Zn substituting for one Si atom at a depth of 5.0 Å in Si/Ti-terminated TiSi(210), lattice parameters b < c < a
functional: rev-vdW-DF2
height h of Zn above the top atoms of the bare surface: -4.96 angstrom
Zn off-centering distance: 0.04 angstrom
nearest Zn–Si separation: 2.39 angstrom
nearest Zn–Ti separation: 2.58 angstrom
Bader charge on Zn: -0.86 e
Δr_max (host atoms): 0.07 angstrom